Simulation summary

## orthorhombic Rb2SiAs2 (Ibam)
DFT-r2SCAN results
strain ε at the optimal simple lattice match with Si(111): 5.3 %